Computed values

orthorhombic FePd4Au (No. 47) (spins up-down-up-down) was studied in DFT-LDA, where its maximum local spin moment equals 3.049 μ_B and its ΔE vs. the FM-start solution equals 78.52 meV per Fe atom. rhombohedral BiAlO3 was studied in DFT (PBEsol) (remark: doubtful), where its electron band mass equals 0.40 m0. rhombohedral Bi6O8Se (No. 148) (on the lattice of Bi6O8S) was studied in HLE16, where its electron band mass equals 0.53 m0. hexagonal SrCuAs (No. 194) was studied in HSE06 hybrid DFT, where its calculated direct gap E_g,dir equals 0.896 eV. cubic TiTaFePt (No. 216) (on the lattice of TiTaFeCo) was studied in DFT (PBEsol), where its average DOS within approximately ±0.2 eV of the Fermi level equals 1.113 states/eV per atom, its average v_F equals 3.528 10⁵ m/s, its spin polarization around the Fermi energy equals 3.06 %, its elastic stiffness c11 equals 312.3 GPa, its elastic stiffness c12 equals 356.3 GPa and its elastic stiffness c44 equals 81.42 GPa. Within r2SCAN meta-GGA, tetragonal Mn4Ni5 (No. 139) (-3% biaxial strain in the (001) plane) (remark: not the ground state; doubtful) is found to have an E(ε) − E(0) of 15.54 meV per atom and a mean biaxial stress (tension positive) of -7.301 GPa. orthorhombic InGa3Al2N6 (No. 21) was studied in DFT-LDA, where its calculated band-gap energy equals 1.89 eV. Within DFT (PBEsol), cubic Hf2Co6B (No. 225) is found to have a longitudinal sound velocity v_l (polycrystalline) of 5.523 km s⁻¹, an isotropic aggregate V_S of 2.970 km s⁻¹ and a Θ_D (elastic) of 439.0 K.